First-principles data

HSE06 ΔSCF predicts that an N atom (bonded to 2 Si at 1.73 to 1.74 Å and 1 Ga at 1.88 Å; 2.9 Å from the defect's centre; 1.1 Å into the amorphous Si3N4 from the interface at the metal face (0001) of Al0.25Ga0.75N) at an N dangling bond (backed by two Si and one Ga) (charge -1; 1.3 Å into the amorphous Si3N4 from the interface at the metal face (0001) of Al0.25Ga0.75N) in a stack of Si3N4 on the polar faces of Al0.25Ga0.75N (remark: atoms' shifts narrowly missed their lab check; one small model of the interface) has an EB(N 1s, with defect) − EB(N 1s, same atom without defect) of -0.58 eV.